Formula; Space group; Case; Theory; Theoretical band gap [eV]
K2CaSn2S4; C2/m; -; N12-SX; 1.75
SrBiO3; -; slab cut parallel to the (11-20) plane, about 12 Å thick (on the ordered crystal's own axes); PBEsol; 0.99
InAl4AsSb4; R3m; (11-20) surface, 8.7 Å film; HSE06; 1.39
Y6PbGeC2; Fm-3m; -; r2SCAN; 0.00